Simulation summary

Zr8Pt2In3Ga3 [I4/mmm]
functional: r2SCAN+D3(BJ)+SOC
remark: doubtful: it includes the strain energy of another functional's geometry
formation energy from the elements: -0.6 eV atom⁻¹

Al$_3$NP$_2$ [Imm2], $\mathrm{Ge_{N}}$, 1 in 9
functional: OFR2
remark: doubtful: it includes the strain energy of another functional's geometry
substitution energy: 4.0 eV

Mg$_3$Pt$_3$In$_2$ intermetallic [P6$_3$/mcm], neutral $\mathrm{B_{i}}$, 32-atom cell
functional: r2SCAN
max. displacement of host atoms: 0.721 Å

Ba2Al7Ge [P-4m2], Sn substituting for Al (site 3 of 5), 1 in 28
functional: PBEsol
substitution energy: -0.2 eV